Computed values

freestanding Hf₀.₅Zr₀.₅O₂ membrane with (001) faces and 6 cation layers, derived from the monoclinic P21/c polymorph, Hf and Zr in alternate planes, 2×1 cell, bare, doped with 1 Be for Hf and 1 O vacancy per 53 Å² cell, dopants in the middle layers by PBEsol on r2SCAN+rVV10 geometries (remark: not checked against measurements) => doping energy per Be atom, wurtzite BeO source and m-HfO₂ sink 2.289 eV per Be